crystal; space group; system; theory; result
rubidium indium thallium selenide RbIn₂TlSe₄; P6̄m2, hexagonal; +2% biaxial strain parallel to (101̄0); r2SCAN; "strain energy 4.851 meV atom⁻¹; ⟨σ_∥⟩ (tension positive) 1.355 GPa"
Y2O2Se; P-3m1; -2% uniaxial strain along [11-20]; PBEsol; "strain energy 3.395 meV atom⁻¹; tension-positive uniaxial stress -3.167 GPa"
potassium sodium iridium hydride K₂NaIrH₆; Fm3̄m, cubic; -1.6% biaxial strain parallel to (110); LDA; "strain energy 1.835 meV atom⁻¹; ⟨σ_∥⟩ (tension positive) -1.382 GPa"
ordered Ga₀.₄Al₀.₆P₀.₈As₀.₂; Imm2, orthorhombic; +2.4% biaxial strain parallel to (010); SevenNet-0 (machine-learned potential); "strain energy 10.14 meV atom⁻¹; ⟨σ_∥⟩ (tension positive) 3.182 GPa"